First-principles data

SevenNet-0 (machine-learned potential) run on Sn2Pd6Sc [P-62m, #189] (remark: without LO-TO splitting) finished: highest phonon wavenumber at q = 0 (without LO–TO splitting) = 214 cm⁻¹
MACE-MPA-0 (machine-learned potential) run on Ni3Ta2 [P4/nmm, #129] (remark: without LO-TO splitting) finished: highest phonon wavenumber at q = 0 (without LO–TO splitting) = 203 cm⁻¹
DFT-PBEsol run on K2HgSeTe [P21/m] (remark: without LO-TO splitting) finished: highest phonon wavenumber at q = 0 (without LO–TO splitting) = 204 cm⁻¹
DFT-PBEsol run on InCdTlBr6 [P312, #149] (remark: without LO-TO splitting) finished: highest phonon wavenumber at q = 0 (without LO–TO splitting) = 176 cm⁻¹
PBEsol+D3(BJ) run on Te2As2Se [R-3m] (remark: without LO-TO splitting) finished: highest phonon wavenumber at q = 0 (without LO–TO splitting) = 224 cm⁻¹
PET-MAD-S 1.6 (machine-learned potential) run on PdBa2Ge [R3m, #160] (remark: without LO-TO splitting) finished: highest phonon wavenumber at q = 0 (without LO–TO splitting) = 160 cm⁻¹
DFT-PBEsol run on ZrIrP [P-62m] (remark: without LO-TO splitting) finished: highest phonon wavenumber at q = 0 (without LO–TO splitting) = 373 cm⁻¹
PET-OMat-S (machine-learned potential) run on CuSr2 [I4/mcm, #140] (remark: without LO-TO splitting) finished: highest phonon wavenumber at q = 0 (without LO–TO splitting) = 119 cm⁻¹
PET-OMat-S (machine-learned potential) run on TaFePb2O6 [I4/m, #87] (remark: not the ground state; without LO-TO splitting) finished: highest phonon wavenumber at q = 0 (without LO–TO splitting) = 743 cm⁻¹
PET-MAD-S 1.6 (machine-learned potential) run on BaCaZnAs2 [Cmc21] (remark: without LO-TO splitting) finished: highest phonon wavenumber at q = 0 (without LO–TO splitting) = 257 cm⁻¹
SevenNet-0 (machine-learned potential) run on V2TiBaO8 [P-3m1, #164] (remark: without LO-TO splitting) finished: highest phonon wavenumber at q = 0 (without LO–TO splitting) = 941 cm⁻¹
MEAM (force field) run on Pd8Fe [I4/mmm, #139] (remark: without LO-TO splitting) finished: highest phonon wavenumber at q = 0 (without LO–TO splitting) = 191 cm⁻¹
SevenNet-l3i5 (machine-learned potential) run on Y5SiSe5 [C2/m] (remark: without LO-TO splitting) finished: highest phonon wavenumber at q = 0 (without LO–TO splitting) = 310 cm⁻¹
DFT-PBEsol run on CoLa2Ba [P-3m1, #164] (remark: without LO-TO splitting) finished: highest phonon wavenumber at q = 0 (without LO–TO splitting) = 152 cm⁻¹
DFT-PBEsol run on In2Mg2Sr2Ba [R-3m, #166] (remark: without LO-TO splitting) finished: highest phonon wavenumber at q = 0 (without LO–TO splitting) = 209 cm⁻¹
MACE-MPA-0 (machine-learned potential) run on PdTaTiHf [P4mm, #99] (remark: without LO-TO splitting) finished: highest phonon wavenumber at q = 0 (without LO–TO splitting) = 204 cm⁻¹
SevenNet-l3i5 (machine-learned potential) run on La5P4As [Immm] (remark: without LO-TO splitting) finished: highest phonon wavenumber at q = 0 (without LO–TO splitting) = 243 cm⁻¹
DFT-PBEsol run on Au5Pd4 [I4/mmm, #139] (remark: without LO-TO splitting) finished: highest phonon wavenumber at q = 0 (without LO–TO splitting) = 177 cm⁻¹
DFT-PBEsol run on Ni2KSb2P2 [Immm, #71] (remark: without LO-TO splitting) finished: highest phonon wavenumber at q = 0 (without LO–TO splitting) = 427 cm⁻¹
PET-OMat-S (machine-learned potential) run on RhCo5Ni2 [Pmmn] (remark: without LO-TO splitting) finished: highest phonon wavenumber at q = 0 (without LO–TO splitting) = 271 cm⁻¹
DFT-PBEsol run on ZnCo2ScGe2 [P-3m1, #164] (remark: without LO-TO splitting) finished: highest phonon wavenumber at q = 0 (without LO–TO splitting) = 280 cm⁻¹
Stillinger-Weber (force field) run on CdHg4S2Se3 [Imm2] (remark: without LO-TO splitting) finished: highest phonon wavenumber at q = 0 (without LO–TO splitting) = 341 cm⁻¹
MACE-MPA-0 (machine-learned potential) run on Ag2AlBO4 [I-4] (remark: without LO-TO splitting) finished: highest phonon wavenumber at q = 0 (without LO–TO splitting) = 866 cm⁻¹
BLYP run on Pb4AsI5 [C2/m, #12] (remark: without LO-TO splitting) finished: highest phonon wavenumber at q = 0 (without LO–TO splitting) = 139 cm⁻¹